Task: estimate the BEEF-vdW on rev-vdW-DF2 geometries result for an ordered monolayer of the amine C8H19N (R-NH2 → RNH2*, R = octyl) on bare monoclinic HfO2(001) (2.53 molecules per nm², 2 per cell) (remark: not checked against measurements; includes a rearrangement of the surface).
Answer: energy of reaction per attached molecule starting from the unfunctionalised substrate and the gas (negative if downhill) -1.87 eV

Q: What does optB88-vdW on rev-vdW-DF2 geometries give for an ordered monolayer of the alcohol C12H26O (R-OH → RO* + ½ H2, R = dodecyl) on Cu(111) (clean surface) (molecules packed at 4.55 per nm², 1 to a cell) (remark: not checked against measurements)?
A: The energy of reaction per attached molecule starting from the unfunctionalised substrate and the gas (negative if downhill) is -1.63 eV.

Task: estimate the rev-vdW-DF2 result for an ordered monolayer of the phosphonic acid C6H7O3P (R-PO(OH)2 → RPO3H* + H*, R = phenyl, H* on a surface anion) on clean alpha-Al2O3 (0001) (molecules packed at 5.11 per nm², 2 to a cell) (remark: not checked against measurements; protons moved, so the layer isn't quite the equation's product; includes a rearrangement of the surface).
Answer: energy of reaction per attached molecule starting from the unfunctionalised substrate and the gas (negative if downhill) -3.72 eV and reaction energy per unit area relative to the uncoated surface and gas-phase molecules (negative = favorable) -19.0 eV/nm²

Task: estimate the BEEF-vdW on rev-vdW-DF2 geometries result for an ordered monolayer of the thiol C7H8S (R-SH → RS* + ½ H2, R = benzyl) on W(110) (clean surface) (molecules packed at 4.72 per nm², 2 to a cell) (remark: not checked against measurements).
Answer: energy of reaction per attached molecule starting from the unfunctionalised substrate and the gas (negative if downhill) -2.30 eV and bare-substrate work function 5.06 eV

Task: estimate the r2SCAN+rVV10 on rev-vdW-DF2 geometries result for an ordered monolayer of the alkyne C8H6 (R-C≡CH → RCC* + ½ H2, R = phenyl) on Mo(110) (clean surface) (molecules packed at 4.09 per nm², 2 to a cell) (remark: not checked against measurements).
Answer: energy of reaction per attached molecule starting from the unfunctionalised substrate and the gas (negative if downhill) -4.00 eV and bare-substrate work function 4.77 eV